Computed values

r2SCAN gives Ir on Be's site in wurtzite BeO (space group P63mc) (remark: this charge state isn't settled) an iridium Bader net charge at a total defect charge of 0 of 0.93 e.
r2SCAN predicts that Ir on the Ti site in TiZrPb2O6 (space group R3m) (remark: this charge state isn't settled) has an iridium Bader net charge at a total defect charge of +4 of 2.41 e.
r²SCAN+rVV10 predicts that Ir on As's site in monoclinic As2Se3 (space group P21/c) (on the 4e site with 3 Se neighbours at a mean 2.43 Å) has an iridium Bader net charge at a total defect charge of 0 of 0.19 e, an iridium Bader net charge at a total defect charge of -2 of 0.02 e and an iridium Bader net charge at a total defect charge of -3 of -0.04 e.